Simulation summary

## H-covered 4H-SiC(0001) with bilayer steps, reaction SiH2(g) + H* → SiH3* (insertion in a surface bond) at a surface C atom at a step's edge, 2.62 nm² cell
r2SCAN+rVV10 results
remark: not checked against measurements; a barrierless path may exist; a structure isn't fully relaxed
saddle-point energy relative to the separated reactants: 0.31 eV